Within RPBE ΔSCF on r²SCAN+rVV10 geometries, a Cl atom (bonded to 2 Ir of the surface) of reacted SiCl4 (split into Cl3Si (on Ir and O) and Cl (on Ir)) on 0.25 ML O(fcc)/Ir(111)-(2×2) (surface coverage 0.98 nm⁻²) (remark: its lab check passed, but had no case like this; other products may be lower) is found to have a binding energy of the Cl 2p3/2 photoemission line (zero at the Fermi level, calibrated using one measured line) of 198.19 eV.

A Cl atom (in Cl4Mo; bonded to Mo, and to Ru of the surface; one of 2 alike) of the adsorbed product of the step MoCl5 → MoCl4* + Cl* on pristine Ru(0001) (surface coverage 0.99 nm⁻²) was studied in RPBE ΔSCF on r²SCAN+rVV10 geometries (remark: its lab check passed, but had no case like this; the product may have lower forms), where its binding energy of the Cl 2p3/2 photoemission line (zero at the Fermi level, calibrated using one measured line) equals 198.59 eV.

Within HSE06 ΔSCF on r²SCAN+rVV10 geometries, a Cl atom (bonded to Zr; one of 4 alike) of intact adsorbed ZrCl4 on dried amorphous SiO2 surface with strained, exposed Si and a free OH density of 1.4 nm⁻² (surface coverage 0.69 nm⁻²) (remark: its lab check passed, but had no case like this; one small patch, and a learned potential made the glass; the surface is metastable, as it has a lower form; at best metastable, as a reacted form is lower) is found to have a BE(Cl 2p3/2) relative to E_vac of the surface prior to adsorption (single-line experimental calibration) of 204.71 eV.

Within HSE06 ΔSCF on r²SCAN+rVV10 geometries, a Cl atom (bonded to Si of the surface) of reacted PCl3 (split into Cl2P (on Si) and Cl (on Si)) on Si(100)-(2×1):H with H–Si–Si–H dimers (surface coverage 0.85 nm⁻²) (remark: its lab check passed, but had no case like this; other products may be lower) is found to have a BE(Cl 2p3/2) relative to E_vac of the surface prior to adsorption (single-line experimental calibration) of 203.91 eV.

Within HSE06 ΔSCF on r²SCAN+rVV10 geometries, a Cl atom (bonded to Al, and to Al of the surface; one of 3 alike) of intact adsorbed AlCl3 on clean α-Al2O3(0001) surface (surface coverage 0.73 nm⁻²) (remark: its lab check passed, but had no case like this) is found to have a BE(Cl 2p3/2) relative to E_vac of the surface prior to adsorption (single-line experimental calibration) of 204.96 eV.

Within HSE06 ΔSCF on r²SCAN+rVV10 geometries, a Cl atom (in Cl2HHfO; bonded to Hf, and to Hf of the surface) of the adsorbed product of the step O-HfCl3* + H2O → O-HfCl2(OH)* + HCl (earlier: HfCl4 binds at O-H and loses Cl as HCl) on hydroxylated monoclinic HfO2(-111), with 2.3 terminal OH and 2.3 bridging OH per nm² (coverage 0.76 per nm²) (remark: its lab check passed, but had no case like this; the product may have lower forms) is found to have a BE(Cl 2p3/2) relative to E_vac of the surface prior to adsorption (single-line experimental calibration) of 203.68 eV.

Within RPBE ΔSCF on r²SCAN+rVV10 geometries, a Cl atom (in ClTi; bonded to Ti, and to Mo of the surface) of the adsorbed product of the step TiCl2* → TiCl* + Cl* (earlier: TiCl4 dissociates at its bond to Cl, then the fragment gives Cl to the face) on bare Mo(110) (coverage 0.89 per nm²) (remark: its lab check passed, but had no case like this; the product may have lower forms) is found to have a binding energy of the Cl 2p3/2 photoemission line (zero at the Fermi level, calibrated using one measured line) of 198.93 eV.

A Cl atom (bonded to Hf, and to Co of the surface; one of 2 alike) of intact adsorbed HfCl4 on pristine Co(0001) (surface coverage 1.19 nm⁻²) was studied in RPBE ΔSCF on r²SCAN+rVV10 geometries (remark: its lab check passed, but had no case like this), where its binding energy of the Cl 2p3/2 photoemission line (zero at the Fermi level, calibrated using one measured line) equals 198.57 eV.

Within PBEsol ΔSCF on r²SCAN+rVV10 geometries, a Cl atom (bonded to 3 Cu of the surface) of reacted SiCl4 (split into Cl3Si (on Cu) and Cl (on Cu)) on bare Cu(111) (coverage 1.14 per nm²) (remark: its lab check passed, but had no case like this; other products may be lower) is found to have a binding energy of the Cl 2p3/2 photoemission line (zero at the Fermi level, calibrated using one measured line) of 198.39 eV.

A Cl atom (bonded to Ti, and to Ga of the surface) of intact adsorbed TiCl4 on bare, unpassivated amorphous InGaZnO4 (surface coverage 0.86 nm⁻²) was studied in PBEsol ΔSCF on r²SCAN+rVV10 geometries (remark: its lab check passed, but had no case like this; one small patch, and a learned potential made the glass), where its BE(Cl 2p3/2) relative to E_vac of the surface prior to adsorption (single-line experimental calibration) equals 204.67 eV.

A Cl atom (bonded to Al and 2 Ru of the surface; one of 3 alike) of reacted Si2Cl6 (split into Cl3Si2 (on Ru) and 3 × Cl (on Al and Ru)) on bare RuAl(110) (coverage 1.00 per nm²) was studied in r²SCAN ΔSCF on r²SCAN+rVV10 geometries (remark: its lab check passed, but had no case like this; other products may be lower), where its binding energy of the Cl 2p3/2 photoemission line (zero at the Fermi level, calibrated using one measured line) equals 198.99 eV.